Simulation summary

Compound; Space group; Functional; Result
GaRuZrSc; P4mm; DFT (r2SCAN); theoretical bandgap 0.00 eV
CdNaRbCl4; P2_1/m; r2SCAN+rVV10; "m_h* along b 0.55 m₀; hole mass along an axis tilted 10° from [101] 41 m₀"